First-principles data

Ge(111) with an overlayer of GeO2, mean line of the regular Ge atoms inside the Ge in a stack
functional: r²SCAN ΔSCF on HSE06 geometries
remark: one small model of the interface
difference of the Ge 2p binding energy from that of gaseous GeH4 (the solid's counted from the valence band maximum of Ge, and the gas's from the vacuum level): -7.43 eV

Al2O3 on Ge(001), mean line of the regular Ge atoms inside the Ge in a stack
functional: HSE06 ΔSCF
remark: one small model of the interface
difference of the Ge 2p binding energy from that of gaseous GeH4 (the solid's counted from the valence band maximum of Ge, and the gas's from the vacuum level): -7.52 eV

HfO2/SiO2 on Si0.5Ge0.5(001) strained to Si, mean line of the regular Ge atoms inside the Si0.5Ge0.5 in a stack
functional: r²SCAN ΔSCF on HSE06 geometries
remark: one small model of the interface; the alloy is an ordered stand-in
difference of the Ge 2p binding energy from that of gaseous GeH4 (the solid's counted from the valence band maximum of Si0.5Ge0.5, and the gas's from the vacuum level): -7.63 eV

pseudomorphic Ge on Si(001), mean line of the regular Ge atoms inside the Ge in a stack
functional: HSE06 ΔSCF
remark: one small model of the interface
difference of the Ge 2p binding energy from that of gaseous GeH4 (the solid's counted from the valence band maximum of Ge, and the gas's from the vacuum level): -7.30 eV